We ran B3LYP on triclinic AgSnSiAs3 (space group P1) and found that its excess enthalpy over a mechanical mixture of Cc AgSn2As3 and Cc AgSi2As3 is 2.663 meV/atom.